Calculated properties

MgScPtCu (space group F-43m) by r2SCAN-L -> density of states within about 0.2 eV of the Fermi level 0.588 states/eV per atom, mean Fermi velocity 5.966 10⁵ m/s